Calculated properties

formula  case  theory  remark  log10 of the effective first-order rate constant in s⁻¹ for 100 Pa of coreactant at 200 °C  log10 of the effective first-order rate constant in s⁻¹ for 100 Pa of coreactant at 300 °C  log10 of the effective first-order rate constant in s⁻¹ for 100 Pa of coreactant at 400 °C
gas-phase reaction MoOCl4 + HF → MoOFCl3 + HCl  -  transition-state theory on CCSD(T)//PBE0-D3(BJ)  not checked against measurements; the barrier from the reactants' complex may be much higher  -0.6  0.0  0.5
gas-phase reaction Ru(MeCp)(dmpd) + NH3 → Ru(dmpd)(NH2) + MeCpH  dmpd: 2,4-dimethylpentadienyl  transition-state theory on r²SCAN-D4//PBE0-D3(BJ)  not checked against measurements; the saddle lies below the separated products; the barrier from the reactants' complex may be much higher  -15.8  -12.7  -10.6
the gas-phase reaction TiCp(OMe)3 + H2O → TiCp(OH)(OMe)2 + MeOH  -  transition-state theory on ωB97M(2)//PBE0-D3(BJ)  not checked against measurements; the barrier from the reactants' complex may be much higher  -2.0  -1.3  -0.8
gas-phase reaction TiCl4 + H2 → TiHCl3 + HCl  -  transition-state theory on PBE0-D3(BJ)  not checked against measurements; the saddle lies below the separated products  -13.0  -9.9  -7.7
gas-phase reaction HfI4 + NH3 → HfI3(NH2) + HI  -  transition-state theory on r²SCAN-D4//PBE0-D3(BJ)  not checked against measurements; the saddle lies below the separated products; the barrier from the reactants' complex may be much higher  -2.7  -1.6  -0.8
gas-phase reaction InI3 + H2O → InI2(OH) + HI  -  transition-state theory on ωB97M-V  not checked against measurements; the saddle lies below the separated products; the barrier from the reactants' complex may be much higher  -5.4  -3.8  -2.7
gas-phase reaction Rh(MeCp)(C2H4)2 + NH3 → Rh(NH2)(C2H4)2 + MeCpH  -  transition-state theory on CCSD(T)//PBE0-D3(BJ)  not checked against measurements; the saddle lies below the separated products; the barrier from the reactants' complex may be much higher  -16.9  -13.6  -11.3
gas-phase reaction ZrCp2Cl2 + HF → ZrCpFCl2 + CpH  -  transition-state theory on ωB97M-V//PBE0-D3(BJ)  not checked against measurements; the barrier from the reactants' complex may be much higher  -7.6  -5.9  -4.6
gas-phase reaction RuCp(allyl)(CO) + NH3 → RuCp(NH2)(CO) + propene  -  transition-state theory on PBE0-D3(BJ)  not checked against measurements; the saddle lies below the separated products; the barrier from the reactants' complex may be much higher  -7.7  -5.9  -4.7
gas-phase reaction B(NEt2)3 + HF → BF(NEt2)2 + HNEt2  -  transition-state theory on CCSD(T)//PBE0-D3(BJ)  not checked against measurements; the barrier from the reactants' complex may be much higher  -2.4  -1.4  -0.7
gas-phase reaction Sn(OMe)4 + H2O → Sn(OH)(OMe)3 + MeOH  -  transition-state theory on PBE0-D3(BJ)  not checked against measurements; the saddle lies below the separated products; the reactants first form a complex; the barrier from the reactants' complex may be much higher  3.8  3.5  3.4
the gas-phase reaction Rh(MeCp)(chd) + NH3 → Rh(NH2)(chd) + MeCpH  chd: 1,3-cyclohexadiene  transition-state theory on r²SCAN-D4//PBE0-D3(BJ)  not checked against measurements; the saddle lies below the separated products; the barrier from the reactants' complex may be much higher  -12.5  -9.9  -8.1
gas-phase reaction TiCp(OMe)3 + HF → TiF(OMe)3 + CpH  -  transition-state theory on ωB97M(2)//PBE0-D3(BJ)  not checked against measurements; the barrier from the reactants' complex may be much higher  -3.7  -2.6  -1.8
gas-phase reaction NiI2 + SiH4 → NiHI + SiH3I  -  transition-state theory on PBE0-D3(BJ)  not checked against measurements; the saddle lies below the separated products; oxidative addition wasn't searched  -2.1  -0.9  -0.1
gas-phase reaction SiMeCl3 + HF → SiMeFCl2 + HCl  -  transition-state theory on ωB97M-V//PBE0-D3(BJ)  not checked against measurements; the barrier from the reactants' complex may be much higher  -9.8  -7.6  -6.0
the gas-phase reaction Nb(NMe2)5 + H2 → NbH(NMe2)4 + HNMe2  -  transition-state theory on r²SCAN-D4//PBE0-D3(BJ)  not checked against measurements  -5.6  -4.0  -2.8